Computed values

Compound	Symmetry	Case	Functional	Result
monoclinic intermetallic PdAuZn4	C2/m, monoclinic	197Au Mössbauer parameters	r2SCAN	electric quadrupole splitting at the gold nucleus 1.37 mm/s; Au-site V_zz 12.9 ×10²¹ V/m²; asymmetry parameter η of the Au EFG tensor 0.17
tetragonal intermetallic Ti2V2Ir	I4/mmm, tetragonal	193Ir Mössbauer parameters	r2SCAN	electric quadrupole splitting at the iridium nucleus -2.98 mm/s; Ir-site V_zz -19.3 ×10²¹ V/m²; asymmetry parameter η of the Ir EFG tensor 0.08
Pd2Ag3Au	P-3m1	197Au Mössbauer spectrum	r2SCAN	electric quadrupole splitting at the gold nucleus -0.34 mm/s; Au-site V_zz -3.16 ×10²¹ V/m²; asymmetry parameter η of the Au EFG tensor 0.00
orthorhombic intermetallic Co3Au2Ga8	Cmmm, orthorhombic	197Au Mössbauer parameters	r2SCAN	electric quadrupole splitting at the gold nucleus -0.59 mm/s; Au-site V_zz -5.46 ×10²¹ V/m²; asymmetry parameter η of the Au EFG tensor 0.27